First-principles data

| formula | symmetry | theory | remark | result |
|---|---|---|---|---|
| Ag2Au2Zn5 | C2/m | r2SCAN | - | intraband plasma frequency 7.01 eV; Fermi-surface rms average of vF 10.9 ×10⁵ m/s; ρ·λ 11.7 ×10⁻¹⁶ Ω m²; ωp,min 6.49 eV; maximum plasma frequency 7.71 eV; resistivity scaling figure of merit ρλ for the best axis 10.2 ×10⁻¹⁶ Ω m² |
| CaPd3P | Aea2 | r2SCAN | - | mean Ca Bader volume 13.3 Å3; mean Pd Bader volume 20.3 Å3; mean P Bader volume 14.9 Å3 |
| Y4RhAl3 | Pmm2 | r2SCAN | metallic, and in good metals electrons carry most of the heat | bulk/shear modulus ratio 2.30; longitudinal sound velocity vL 4.74 km s⁻¹; shear-wave speed cs 2.49 km s⁻¹; average acoustic velocity 2.78 km s⁻¹; TD 287 K; κ_min 0.65 W/m-K |
| AgMgMnCl6 | P-31c | r²SCAN+U | - | theoretical band gap Eg of the nonmetallic spin channel 3.95 eV |
| Pd5In2 | Pnma | r2SCAN | - | mean Pd Bader volume 16.7 Å3; mean In Bader volume 14.9 Å3 |
| MnCoRh2 | P4/mmm | r2SCAN | - | magnetic polarization J 1.76 T; spin polarisation P(EF) -36 % |
| LiPuOTe | P4/nmm | r2SCAN | - | shortest Pu–O bond length 2.36 Å; shortest Li–Te bond length 2.73 Å |
| SrLaPdPt | Amm2 | r2SCAN | - | C_abs/V of a small sphere in water (400–700 nm) 17 μm²/μm³; C_abs/V of a small sphere in water (700–1350 nm) 7.7 μm²/μm³ |
| Hf5PtZn4 | P4/mmm | r2SCAN | - | L* 80; redness (a*) -1; colour coordinate b* 3; C* (CIELAB color) 3 |
| LaPdSb | P63/mmc | r²SCAN+rVV10 | - | mean La Bader volume 22.4 Å3; mean Pd Bader volume 23.5 Å3; mean Sb Bader volume 29.6 Å3 |
| Zr2Rh5Ge | Pbam | r2SCAN | - | density of electronic states at εF 0.45 per eV per atom |
| Sn2GeS4 | P21/c | r²SCAN+rVV10 | - | ∂Eg/∂p -162 meV/GPa; theoretical band gap volume deformation potential 3.47 eV; theoretical logarithmic volume derivative of the minimum direct bandgap 2.92 eV; bulk modulus under hydrostatic loading 21.4 GPa |
| NiSbF | Pmn21 | r2SCAN | - | formation energy from the elements -0.80 eV/atom |
| Zr5Ru19P12 | P-62m | r2SCAN | - | density of electronic states at εF 0.46 per eV per atom |
| CrMn2Co | Fm-3m | r2SCAN | - | mean Cr Bader volume 12.4 Å3; mean Mn Bader volume 12.3 Å3; mean Co Bader volume 13.8 Å3 |
| YAs3O9 | Cc | r2SCAN | - | bulk/shear modulus ratio 1.46; longitudinal sound velocity vL 4.01 km s⁻¹; shear-wave speed cs 2.40 km s⁻¹; average acoustic velocity 2.65 km s⁻¹; TD 312 K; κ_min 0.76 W/m-K |
| LaRhPtGa2 | P4/nmm | r2SCAN | - | B0 129 GPa |
| HgTaI6 | C2/m | r²SCAN+rVV10 | - | formation energy from the elements -0.41 eV/atom |
| Tl2PaPuSe4 | P2/m | r²SCAN+rVV10 | - | shortest Pa–Se bond length 2.88 Å; shortest Pu–Se bond length 2.95 Å; shortest Tl–Se bond length 3.27 Å |
| Rb3CrV2O8 | P-3m1 | r²SCAN+U shifted to the HSE06 gap | - | long-wavelength limit of the optical refractive index n∞ 1.92; high-frequency dielectric constant 3.70; refractive index at 589 nm 1.98; long-wavelength refractive-index anisotropy 0.006; birefringence at a wavelength of 589 nm 0.015; νd 24 |
| FeTh8S17 | C2/m | r2SCAN | - | magnetization M 0.00 μB/atom |
| RbKTcF6 | P-31c | r²SCAN shifted to the HSE06 gap | - | long-wavelength limit of the optical refractive index n∞ 1.49; high-frequency dielectric constant 2.21; refractive index at 589 nm 1.50; long-wavelength refractive-index anisotropy 0.016; birefringence at a wavelength of 589 nm 0.017; νd 62 |
| Y4Rh3Au | P4/mmm | r2SCAN | - | mean Bader charge on yttrium atoms 1.64 e; mean Bader charge on rhodium atoms -1.69 e; mean Bader charge on gold atoms -1.47 e |
| V4WFe5 | P4/mmm | r2SCAN | - | principal EFG component Vzz at the W site 4.83 ×10²¹ V/m²; EFG asymmetry parameter η at the W site 0.00 |
| C11H16Cl2N2OPdS | P-1 | r²SCAN+rVV10 | - | mean N Bader volume 11.2 Å3; mean H Bader volume 5.9 Å3; mean Pd Bader volume 19.6 Å3; mean C Bader volume 8.8 Å3; mean O Bader volume 13.6 Å3; mean S Bader volume 20.9 Å3 |
| Rb2MnFeSe4 | Fddd | r²SCAN+rVV10 | - | magnetization M 0.00 μB/atom |
| Rb2Mg3CdF12 | R-3m | r2SCAN | - | mh* (ab plane) 4.2 m0 |
| C2H7N4SBr | P-1 | r²SCAN+rVV10 | - | electron density-of-states effective mass 6.8 m0; effective density of states for electrons at T = 300 K 4.4e+20 per cm³; energy difference between the first and second conduction bands 0.07 eV; mh 3.6 m0; m*_DOS,h 3.6 m0; effective density of states in the valence band at 300 K 1.7e+20 per cm³ |
| Ti3Nb3Si4 | Amm2 | r2SCAN | - | density of electronic states at εF 0.31 per eV per atom |
| LaLuNi2Si4 | Amm2 | r2SCAN | - | L* 75; redness (a*) 1; colour coordinate b* 2; C* (CIELAB color) 2 |
| Rb2BeVS4 | Fddd | r²SCAN+rVV10 | - | magnetic polarization J 0.056 T; spin polarisation P(EF) 100 % |
| YSc2Sb | Cmcm | r²SCAN+rVV10 | - | Y 4d orbital occupancy per atom 2.2; EF-referenced center of mass of the occupied Y 4d partial DOS -1.45 eV; Sc 3d orbital occupancy per atom 1.8; EF-referenced center of mass of the occupied Sc 3d partial DOS -1.33 eV; Sb 5s orbital occupancy per atom 1.5; EF-referenced center of mass of the occupied Sb 5s partial DOS -10.19 eV |